r²SCAN run on tetragonal ordered Mg0.5Zn0.5SiP2 (No. 82), substitutional Au on the Mg site (Au_Mg), 1 in 5 finished: substitution energy = 1.9 eV
r²SCAN run on tetragonal AgSn5Sb4 (No. 139), (100) face, 12.0 Å film finished: surface energy per unit area = 0.3 J/m^2
HSE06 run on trigonal CaCuIn (No. 157) finished: D(E) averaged from about 0.4 eV below to about 0.4 eV above E_F = 0.469 states/eV per atom
PBEsol run on epsilon-FeSi (P213), Al substituting for Si, 1 in 16 finished: cell parameter a = 4.431 Å, average distance from the dopant site to its 13 nearest neighbors = 2.561 Å, change in average atomic volume = 0.598 %